Simulation summary

HSE06 at r²SCAN's lattice run on baddeleyite-type hafnium oxide, (H_i–Ti_Hf) defect complex, charge +1, C1 symmetry, local vibrational mode: the 2nd highest of 2, a bend or wag of H across its bond to O finished: harmonic vibrational frequency = 972 cm^-1
r²SCAN+rVV10 run on amorphous Al2O3 with 7.2 OH/nm², reaction O-H* + Mo(MeCp)(CO)2(NO) → O-Mo(CO)2(NO)* + MeCpH (Mo(MeCp)(CO)2(NO) = dicarbonyl(methylcyclopentadienyl)(nitrosyl)molybdenum) at a full inhibitor layer of bis(dimethylamino)dimethylsilane (bound by SiMe2(NMe2)2 + H* → SiC4H12N* + C2H7N; 1.8 per nm²), less one molecule per cell,, simulation cell cross-section 1.11 nm² (remark: not checked against measurements; one patch of a glass that a learned potential made; the slab has a lower form) finished: ΔE‡ relative to the separated reactants = 0.44 eV, transition-state energy relative to the adsorbed state = 1.51 eV, transition-state destabilization by the inhibitor (positive if raised), inhibited minus uninhibited surface at their respective best sites = 0.26 eV, reaction energy before product desorption, relative to the separated reactants = 0.14 eV, reaction energy to the fully separated products, referenced to the separated reactants = 0.66 eV
RPBE + defect scattering theory run on scandium trialuminide in Pm-3m, point defect Ru_Sc (remark: not checked against measurements) finished: Δρ_0/c in the dilute limit = 30.6 μΩ cm per at.%
CCSD(T)//ωB97X-D3(BJ) run on the gas-phase dissociative ionization e⁻ + SnF(NH2)3 → SnF(NH2)2⁺ + NH2 + 2 e⁻ (remark: not checked against measurements) finished: thermodynamic threshold energy at 0 K = 10.74 eV
RPBE//r²SCAN+rVV10 run on F-covered Mo(100) at a coverage of 30.3 F atoms/nm², starting from the clean surface, 0.79 nm^2 surface supercell (remark: a rebuilt layer, which a real surface needn't reach; its electronic state is in doubt; r2SCAN+rVV10 missed its lab check on level shifts; r2SCAN+rVV10's magnetism here may be an artefact) finished: work function Φ = 6.08 eV, work function change relative to the unmodified surface = 2.17 eV
r²SCAN + harmonic transition-state theory run on near-interface regular oxygen atom, a-HfO2 on a-InGaZnO4, 1.4 Å into the amorphous InGaZnO4 from interface 1, total charge +1, reaction: O-H → H on another O, sought towards the channel's middle (remark: one path at one site in one model; only H's modes are counted, with one too many at the saddle; no tunnelling; not checked against measurements) finished: forward kinetic isotope effect, k_H/k_D, at 125 °C = 2.2, forward kinetic isotope effect, k_H/k_D, at 400 °C = 1.5
r²SCAN-D4//PBE0-D3(BJ) run on gas-phase reaction Al(N(CH3)2)2(MeCp) → AlH(N(CH3)2)2 + cyclo[C(CH2)CHCHCHCH] (remark: not checked against measurements) finished: molar enthalpy of reaction at 298 K = 176.4 kJ mol⁻¹
r²SCAN+rVV10 with PBEsol's Born charges and ε∞ run on (Y, F) co-doped rutile TiO2 with 1 Y replacing Ti and 1 F replacing O in 16 formula units, Cm symmetry, lowest in energy of the configurations tested, zero-stress cell, axes as in ideal rutile (a ≤ b), single domain at constant strain and 0 K (remark: this method missed its lab check; the rutile cell can't hold a distortion that may lower it; a very soft mode makes the permittivity uncertain along one axis; functionals disagree on how polar it is; the cell is polar, so this may be a frozen ferroelectric's response; undoped rutile TiO2 comes out much too soft) finished: minimum principal static relative permittivity = 165, intermediate principal value of the static permittivity tensor = 510, largest principal component of the total (electronic + ionic) static dielectric tensor = 1010
rev-vdW-DF2 run on dissociation of SiBr3* into SiBr2* and Br* on the Si-terminated TiSi(210) surface (lattice parameters b < c < a) (remark: this method missed its lab check) finished: energy barrier for the surface reaction from the adsorbed initial state = 0.07 eV
ωB97M-V//ωB97X-D3(BJ) run on dissociation of CHI into CH and I in the gas phase (remark: not checked against measurements; a ground state's spin is unsure) finished: BDE at 0 K = 2.61 eV
HSE06 on r²SCAN geometries run on InGaZnO4 in the amorphous phase, O atom (bonded to 2 Ga and 2 Zn; 4.00 Å from the defect) at an O vacancy holding one H (charge -1; as H on metal; the missing O was bonded to 2 In, 1 Ga and 1 Zn; nearest metals Zn at 1.6 Å, Ga at 2.2 Å, In at 2.4 Å, Ga at 3.1 Å and In at 3.3 Å) (remark: such values missed their lab check; a learned potential made the glass; metals trap two of the electrons, and in HSE06 such forms are almost never as stable as charge +1) finished: ¹⁷O NMR quadrupolar coupling parameter C_Q = -1.82 MHz
r²SCAN ΔSCF on r²SCAN+rVV10 geometries run on O(2×2)/Ru(0001) surface with hcp-site O at 1/4 ML coverage, surface Ru atom (bonded to H and 9 Ru; 1.2 Å below the adsorbate-free surface's top heavy atom) beside the adsorbed product of the step N2H4 → NHNH2* + H* (N2H4 dissociates at a bond to H), θ = 0.99 nm⁻² (remark: the product may have lower forms) finished: Ru 3d5/2 binding energy (referenced to the Fermi level, calibrated to one measured line) = 279.52 eV, Ru 3d5/2 chemical shift referenced to the substrate's own Ru 3d5/2 line = -0.47 eV, ΔBE_initial(Ru 3d5/2) vs. substrate peak = -0.39 eV, Ru 3d5/2 XPS shift due to final-state effects, measured from the substrate's own peak = -0.08 eV